When the neutral point defect V_O in Cu6 O8 Sc1 (Fm-3m, #225) (30-atom supercell, referenced to the pure elements) is calculated with HSE06 (remark: doubtful: it includes the strain energy of another functional's geometry), the formation energy is 1.16 eV.
We ran HSE03+SOC on a (100)-oriented surface of ordered InSe0.5S0.5 (P2/m, #10) (thickness t = 9.3 Å) (remark: doubtful: it includes the strain energy of another functional's geometry) and found that its surface energy is 0.44 J/m2.